DFT results

According to r2SCAN on HSE06 geometries, Fe on Ga's site next to S on N's site in wurtzite GaN (P63mc) (charge +1, spin 5/2, about C3v symmetry, nucleus: N with 4 Ga at 1.96 to 1.98 Å, 2.79 Å from the atom with the most spin) has a ¹⁴N nuclear quadrupole coupling constant of 0.15 MHz and a N↑ − N↓ in the atom's Voronoi cell of 0.028 electrons.